Simulation summary

We ran HSE on amorphous InGaZnO4 (cooled at 3 K/ps) (remark: a learned potential made the glass; not checked against measurements) and found that its mean mn* is 0.260 m0.